First-principles data

free-standing ZrO₂ slab (parent phase: tetragonal P42/nmc, orientation: (101), cation layers: 6), indexed on a 3.6 × 3.6 × 5.2 Å cell, with 2 H2O taken up on each face, doped with 1 Ge for Zr per 45 Å² cell, dopants in the middle layers | PBEsol on r2SCAN+rVV10 geometries (remark: not checked against measurements; sensitive to the arrangement of H) | absolute change on doping in the vacuum-level difference between the two faces 0.01 eV